According to MACE-MPA-0 (machine-learned potential), ordered NiGe0.5Si0.5 [Pmc2_1] (uniaxial strain ∥ [100]: +3%) has an E(ε) − E(0) of 2.168 meV per atom and a uniaxial stress (tension positive) of 1.866 GPa.

According to r2SCAN, PtP2 (platinum diphosphide) [C2/c] has a wavenumber of the lowest-lying optical phonon at the Brillouin zone centre (negative if imaginary) of 103.1 cm-1.

At the LAK level, Cs2NiO2 [I4/mmm] (remark: doubtful: it includes the strain energy of another functional's geometry) shows a formation energy per atom of -1.4 eV atom⁻¹.

According to HSE06, cubic ruthenium diselenide has a computed Eg (direct) of 1.273 eV.